Calculated properties

| formula | case | functional | remark | κL (⊥ c, 300 K) [W/m·K] | lattice thermal conductivity along the c axis at 300 K [W/m·K] |
|---|---|---|---|---|---|
| 4H-CSi | substitutional Mo impurity at the Si site, 4H polytype, quasi-cubic (k) Si site, neutral, 2 unpaired electrons, 1e20 defects/cm³ | PBEsol (partly with r2SCAN force constants) + T-matrix and Boltzmann transport | the same calculation in r2SCAN missed its lab check; leaves out scattering by the defect's spin or reorientation; from a small supercell, whose images affect the defect strongly | 164 | 142 |